With RPBE, we obtain for diffusion of the pair of substitutional Ti and a vacancy on Al sites along the Σ5 (310)[001] symmetric tilt grain boundary in L12 Al3Sc (remark: not checked against measurements; not relaxed in its magnetic state) a lowest activation energy for migration along the boundary minus that in the bulk of 0.67 eV and a migration barrier in the easiest direction minus the bulk's, plus the segregation energy of -1.46 eV. With GGA-PBEsol, we obtain for diffusion of the pair of substitutional Si and a vacancy on Ta sites along the (10-13) twin boundary in WC-type TaN (remark: not checked against measurements; not relaxed in its magnetic state) a lowest activation energy for migration along the boundary minus that in the bulk of -1.13 eV and a migration barrier in the easiest direction minus the bulk's, plus the segregation energy of -4.54 eV.